Simulation summary

1. Sr3Nb2O8 (space group R-3m): LDA formation energy -3.24 eV per atom
2. Ta3CSe3 (space group R-3), sheet, 1 layer: PET-MAD-S 1.6 (machine-learned potential) (remark: doubtful: it includes the strain energy of another functional's geometry) formation energy -0.79 eV per atom
3. Cs4Cu3AgO4 (space group No. 42): r2SCAN formation energy -1.02 eV per atom
4. Na7Ag5Sb4O16 (space group No. 3): SevenNet-0 (machine-learned potential) formation energy -1.29 eV per atom
5. BaSrMg12Zn8 (space group P-6m2): r2SCAN formation energy -0.14 eV per atom
6. RhAu8 (space group No. 139): r2SCAN formation energy 0.05 eV per atom
7. ordered PtSn0.75Ge0.25Se (space group No. 1): rMS-RPBEl (remark: doubtful: it includes the strain energy of another functional's geometry) formation energy -0.51 eV per atom
8. Hf2VSnS8 (space group P2/m): r2SCAN+D3(BJ) formation energy -1.31 eV per atom
9. Zr4Sn4Fe2CoNi (space group P4): r2SCAN (remark: doubtful: it includes the strain energy of another functional's geometry) formation energy -0.32 eV per atom
10. Ba3ScTi2O9 (space group P-3m1): LDA (remark: doubtful) formation energy -3.47 eV per atom
11. ordered PbS0.25Te0.25Se0.5 (space group No. 11): r2SCAN formation energy -0.62 eV per atom
12. NbNiPt (space group No. 59): HSE06 (remark: doubtful: it includes the strain energy of another functional's geometry) formation energy -0.53 eV per atom